Calculated properties

Within r2SCAN+rVV10, a neutral gallium-site vacancy (V(Ga)) in AgCd2GaTe4 [I-42m, tetragonal] (Ga-rich conditions) is found to have a defect formation energy of 3.00 eV.
Within r²SCAN, a neutral gallium-site vacancy (V(Ga)) in Sr3Ga3SbSi2O14 [P321, trigonal] (Ga-rich conditions) is found to have a defect formation energy of 10.23 eV.